DFT (r2SCAN) predicts that trigonal ordered Ga0.5Al0.5P (P3m1) (at the lattice parameters of GaAlAs2) has a mean distance to the nearest neighbour of 2.452 Å and a mean distance from the P site to its 4 nearest neighbours of 2.456 Å.
DFT (r2SCAN) gives hexagonal ordered Hf0.5Ti0.5N (P-6m2) ([11-20]–[1-100] shear strain: +1.5%) a mean distance to the nearest neighbour of 2.172 Å, a shortest distance from Ti to its first shell of neighbours of 2.158 Å and a longest distance from Ti to its first shell of neighbours of 2.186 Å.
DFT (PBE) gives tetragonal Fe-Co-Mn-Ni compound Fe2Co2MnNi (P4/mmm) (at the lattice parameters of Fe2Co2PtNi) a mean distance to the nearest neighbour of 2.485 Å and a mean distance from the Mn site to its 14 nearest neighbours of 2.701 Å.
DFT (PBE) gives tetragonal SiSe2 (I-42d) (at the lattice parameters of GeSe2) a mean distance to the nearest neighbour of 2.328 Å and a mean distance from the Si site to its 4 nearest neighbours of 2.328 Å.
DFT (PBE) predicts that trigonal ordered Sn0.25Si0.25Ge0.5 (P3m1) (+1.6% (0001) biaxial strain, out-of-plane dimension fixed) has a mean distance to the nearest neighbour of 2.527 Å, a shortest distance from Sn to its first shell of neighbours of 2.638 Å and a longest distance from Sn to its first shell of neighbours of 2.705 Å.
DFT (LDA) predicts that a sheet of VSnSe4 has a mean distance to the nearest neighbour of 2.495 Å, a height between the outermost atoms of 3.119 Å, a lattice constant a of 3.403 Å, a lattice constant b of 6.570 Å and a mean distance from the V site to its 6 nearest neighbours of 2.464 Å.
DFT (PBE) predicts that a sheet of Mo2ReS3Se3 (+1% biaxial strain in its plane) has a mean distance to the nearest neighbour of 2.445 Å, a height between the outermost atoms of 3.359 Å, a shortest distance from Re to its first shell of neighbours of 2.409 Å and a longest distance from Re to its first shell of neighbours of 2.545 Å.
DFT (r2SCAN) gives trigonal Ga2NAs (P3m1) (+2.4% (0001) biaxial strain, out-of-plane dimension fixed) a mean distance to the nearest neighbour of 2.135 Å, a shortest distance from As to its first shell of neighbours of 2.353 Å and a longest distance from As to its first shell of neighbours of 2.492 Å.
DFT (PBEsol) gives trigonal niobium ruthenium nitride Nb3RuN4 (P3m1) (+1.5% (0001) biaxial strain, out-of-plane dimension fixed) a mean distance to the nearest neighbour of 2.146 Å, a shortest distance from Nb to its first shell of neighbours of 2.154 Å and a longest distance from Nb to its first shell of neighbours of 2.343 Å.
DFT (PBE) predicts that trigonal InScNP (P3m1) (+2.25% (0001) biaxial strain, out-of-plane dimension fixed) has a mean distance to the nearest neighbour of 2.308 Å, a shortest distance from N to its first shell of neighbours of 2.226 Å and a longest distance from N to its first shell of neighbours of 2.284 Å.
DFT (r2SCAN) predicts that tetragonal zirconium nitride Zr2N (P4_2/mnm) (at the lattice parameters of Ti2N) has a mean distance to the nearest neighbour of 2.045 Å and a mean distance from the Zr site to its 3 nearest neighbours of 2.079 Å.
DFT (r2SCAN) gives rhombohedral ordered Mg0.5Hg0.5Se (R3m) (at the lattice parameters of MgHgS2) a mean distance to the nearest neighbour of 2.485 Å and a mean distance from the Se site to its 4 nearest neighbours of 2.512 Å.
DFT (PBEsol) predicts that trigonal strontium zinc arsenide SrZn2As2 (P-3m1) (at the lattice parameters of SrZn2P2) has a mean distance to the nearest neighbour of 2.557 Å and a mean distance from the As site to its 4 nearest neighbours of 2.470 Å.
DFT (PBEsol) gives t-ZrO2 ([110]–[001] shear strain: +2.25%) a mean distance to the nearest neighbour of 2.071 Å, a shortest distance from O to its first shell of neighbours of 2.071 Å and a longest distance from O to its first shell of neighbours of 2.075 Å.
DFT (PBEsol) predicts that tetragonal Rh-Pt-Al compound RhPtAl2 (P4/mmm) (-2.25% (001) biaxial strain, out-of-plane dimension fixed) has a mean distance to the nearest neighbour of 2.564 Å, a shortest distance from Pt to its first shell of neighbours of 2.597 Å and a longest distance from Pt to its first shell of neighbours of 3.020 Å.
DFT (PBEsol) gives Ge3Si (R3m) (+2.4% biaxial strain in the (11-20) plane, other dimensions held) a mean distance to the nearest neighbour of 2.457 Å, a shortest distance from Si to its first shell of neighbours of 2.451 Å and a longest distance from Si to its first shell of neighbours of 2.475 Å.
DFT (r2SCAN) gives monoclinic Cd4S2SeTe (Cm) (-3% (001) biaxial strain, out-of-plane dimension fixed) a mean distance to the nearest neighbour of 2.555 Å, a shortest distance from Se to its first shell of neighbours of 2.600 Å and a longest distance from Se to its first shell of neighbours of 2.631 Å.
DFT (PBEsol) gives a sheet of HfSe2 (on the lattice of HfS2) a mean distance to the nearest neighbour of 2.633 Å, a height between the outermost atoms of 3.245 Å and a mean distance from the Se site to its 3 nearest neighbours of 2.633 Å.
DFT (PBEsol) gives rhombohedral magnesium zinc oxide Mg5Zn2O7 (R-3m) (under uniaxial strain of -2.25% in the [11-20] direction, other dimensions fixed) a mean distance to the nearest neighbour of 2.083 Å, a shortest distance from Mg to its first shell of neighbours of 2.073 Å and a longest distance from Mg to its first shell of neighbours of 2.112 Å.
DFT (r2SCAN) gives monoclinic AgHgAsS3 (Cc) (-4.5% (001) biaxial strain, out-of-plane dimension fixed) a mean distance to the nearest neighbour of 2.314 Å, a shortest distance from S to its first shell of neighbours of 2.239 Å and a longest distance from S to its first shell of neighbours of 2.852 Å.
DFT (r2SCAN) predicts that trigonal TiSiC2 (P3m1) (at the lattice parameters of ZrSiC2) has a mean distance to the nearest neighbour of 2.028 Å and a mean distance from the Ti site to its 4 nearest neighbours of 2.099 Å.
DFT (PBEsol) gives WZ GaAs (under uniaxial strain of +3.6% in the [0001] direction, other dimensions fixed) a mean distance to the nearest neighbour of 2.467 Å, a shortest distance from As to its first shell of neighbours of 2.467 Å and a longest distance from As to its first shell of neighbours of 2.522 Å.
PBE+D3(BJ) predicts that orthorhombic Au2SO4 (Fddd) (remark: doubtful) has a mean distance to the nearest neighbour of 1.665 Å, a lattice constant b of 11.48 Å, a lattice constant c of 16.07 Å and a mean distance from the Au site to its 2 nearest neighbours of 2.081 Å.
DFT (PBEsol) gives Ta2WRu (P4/mmm) (+3% uniaxial strain along [110], other dimensions held) a mean distance to the nearest neighbour of 2.748 Å, a shortest distance from Ta to its first shell of neighbours of 2.746 Å and a longest distance from Ta to its first shell of neighbours of 2.809 Å.